Simulation summary

Within r2SCAN+rVV10, one Pb atom on free-standing monolayer h-BN with a single B vacancy whose 3 rim atoms are replaced by O (where it lands) (remark: this method missed its lab check) is found to have a normal distance to the central plane of the 2D layer of 2.60 Å.